Crystal, Space group, Case, Theory, Remark, Result
Ti4Pt3, R-3, "Mn substituting for Ti (site 2 of 3), 1 in 16", MACE-MPA-0 (machine-learned potential), -, substitution energy 0.3 eV
Mg4In4Sn, I4/mmm, -, DFT (r2SCAN), -, lattice constant a 9.810 Å; lattice constant c 4.399 Å
K₂PbSeTe, No. 2, "Ge(Pb), on 1 of 6 sublattice sites", DFT (PBEsol), doubtful: it relaxed to a cell whose proportions differ from the given one's by over 8%, substitution energy 0.2 eV
Sr3Ti2O6, I4/mmm, "N substituting for O (next to 1 Ti), 16.7% N", BLYP, -, density of states within about 0.4 eV of the Fermi level 0.361 states/eV per atom
NbSiSe, P4/nmm, "Ga substituting for Si, 1 in 8", DFT (LDA), -, density of states within about 0.4 eV of the Fermi level 0.445 states/eV per atom
MgV₂Cl₆, No. 12, "nanosheet, N = 2 layers", SCAN+rVV10, not the ground state, magnetic moment 0.7 μB/atom
Zr2WTi2C5, R-3m, -, DFT (r2SCAN), -, lattice constant a 3.170 Å; lattice constant c 38.89 Å
FePd₂Ni₅, No. 139, "neutral v(Ni) (next to 4 Fe and 8 Ni), 32-atom supercell, referenced to the pure elements", DFT (r2SCAN), -, formation energy 1.9 eV
Hf₈C₃N₂, No. 12, -, rev-vdW-DF2, -, density of states within about 0.4 eV of the Fermi level 0.390 states/eV per atom
calcium digermanide (CaGe₂), No. 164, "Sr(Ca) (7-fold site), on 1 of 12 sublattice sites", DFT (r2SCAN), -, lattice constant a 3.994 Å; lattice constant c 20.75 Å; mean distance from the doped site to its 7 nearest neighbours 3.151 Å; change in volume per atom 0.963 %
CrAl, P4/nmm, "neutral Al vacancy, 32-atom cell, Al-rich", LAK, doubtful: it includes the strain energy of another functional's geometry, formation energy 2.5 eV
Mg₃Y₃AgZn₂, No. 189, -, DFT (r2SCAN), -, formation energy -0.3 eV/atom
Mg₆AgAl, No. 139, -, DFT (PBEsol), -, bulk modulus 45 GPa
ScBN₂(0 0 1) slab, No. 12, film 14.6 angstroms in thickness, rev-vdW-DF2, -, work function 4.6 eV
CaIn₃Bi₂(1 0 0) slab, No. 15, film 10.6 angstroms in thickness, HISS, doubtful, density of states within about 0.2 eV of the Fermi level 0.359 states/eV per atom
Ba₄ScNb₃O₁₂, No. 229, "neutral v(O) (next to 1 Nb and 1 Sc), 40-atom supercell, referenced to the pure elements", DFT (r2SCAN), -, formation energy 6.8 eV